DFT results

Compound  Space group  Case  Method  Remark  Result
Ga₂AlBN₄  P4̄2m  neutral N monovacancy, periodic cell with 32 atoms  HSE06 hybrid DFT  -  computed widest DOS gap near the Fermi level EF 2.792 eV; computed ε(lowest unoccupied) − ε(highest occupied) 1.053 eV; net spin magnetisation per cell 1 μ_B; maximum atom-resolved spin moment 0.159 μ_B
FeRh₂Al₈(001) surface  Immm  film thickness 5.3 Å  r2SCAN+rVV10  not the ground state  work function 4.41 eV
Fe2Zr2CSi2  C2/m  (100) surface, 11.9 Å film  PBEsol+DMFT  -  long-time d-shell moment in the paramagnet (maximum over sites) 1.735 μ_B; maximum equal-time d-shell moment 2.240 μ_B
Fe₆AlGe  P4/mmm  Zn replacing Ge, 1 of 4 replaced  MACE-MPA-0 (machine-learned potential)  -  substitution energy 0.49 eV
Fe₂AlGe  Pm3̄m  Ga replacing Ge (site 1 of 2), 1 of 8 replaced  r2SCAN meta-GGA  doubtful: the cells may be in different spin or electronic states, so their differences needn't come from the stated change  unit-cell edge length a 5.710 Å; avg. dopant–NN distance (8 neighbors) 2.472 Å; atomic volume change ΔΩ/Ω0 1.919 %
IrInO₄(001) surface  P2/c  film thickness 10.6 Å  HSE06 hybrid DFT  doubtful  electron affinity χ 6.20 eV
pyrite-type PdN₂  Pa3̄  neutral N self-interstitial, 48-atom supercell, Pd-rich conditions  MACE-MPA-0+D3(BJ) (machine-learned potential)  -  E_form 1.73 eV
ZrOTe  P4/nmm  isolated sheet, thickness 1 layer  DFT (PBEsol)  -  E_vac − E_VBM 5.06 eV
Na5Cl4Br  C2/m  (110) surface, 11.4 Å film  HSE06 hybrid DFT  -  electron affinity χ 1.74 eV
NbS  P3m1  Ga replacing Nb, 1 of 18 replaced  r2SCAN meta-GGA  -  unit-cell edge length a 3.307 Å; cell parameter along the c axis 3.337 Å; avg. dopant–NN distance (6 neighbors) 2.577 Å; atomic volume change ΔΩ/Ω0 1.119 %
Ca₁₀N₄SeS₃  P1  -  SevenNet-0 (machine-learned potential)  -  formation energy from the elements -1.35 eV per atom
Ta₂Nb₂Mn  I4/mmm  -  HSE06 hybrid DFT  -  electronic density of states near the Fermi level (within about 0.4 eV) 0.704 states/eV per atom